First-principles data

1. S substituting for Al at the Σ3 (112)[1$\bar{1}$0] symmetric tilt grain boundary in RhAl with the CsCl structure, solute at the Al site with the most free volume, 1 atom per 0.87 nm²: r2SCAN meta-GGA (remark: not checked against measurements) segregation energy from a substitutional site in bulk RhAl (negative if bound) -0.93 eV